Simulation summary

At the r2SCAN level, Rb2KScF6 [I4/m] shows a magnetic moment of 0.00 Bohr magnetons per atom.

At the r2SCAN level, the (111) surface of iridium silicide IrSi2 [Fm-3m] shows a specific surface energy of 1.13 J/m2.

According to a learned potential, quasi-harmonic to first order, on a structure that the potential relaxed and DFT didn't, the lanthanum bismuth telluride La4BiTe3 [I4/mmm] has an axial thermal expansivity (1/c)(dc/dT) at 300 K from an ML potential of 10.9 ×10⁻⁶ K⁻¹.

At the r2SCAN level, the zirconium niobium carbide ZrNb2C3 [P-3m1] shows a mean atomic volume of 11.8 Å³/atom.

According to PBEsol, Ti3NbIn2N2 [P3m1] has a volumetric mass density of 7.17 g/cm^3, a decomposition energy (negative if stable) of 17 meV atom⁻¹ and a DOS(EF) of 0.58 per eV per atom.

According to r2SCAN, the (105) surface of NaPb2S3 [Immm] has an E_vac − EF of 4.95 eV.

According to r2SCAN, Fe5Ga intermetallic [C2/m] has a calculated bandgap energy of 0.00 eV.

According to r2SCAN, Mn5Ga3 intermetallic [P4/mmm] has a magnetic moment of 0.00 Bohr magnetons per atom.